## reduced-density amorphous InGaZnO4 (ρ = 4.75 g cm⁻³), O atom (bonded to 1 In, 1 Ga and 1 Zn; 2.58 Å from the defect) at an O vacancy holding one H (charge +1; as H on metal; the missing O was bonded to 2 In and 1 Ga; nearest metals Ga at 1.8 Å, In at 2.3 Å, In at 2.4 Å, Ga at 3.3 Å and Zn at 3.4 Å)
DFT-r2SCAN results
remark: such values missed their lab check; a learned potential made the glass
¹⁷O quadrupole coupling constant (C_Q): 5.28 MHz
asymmetry η_Q of the quadrupole coupling tensor: 0.42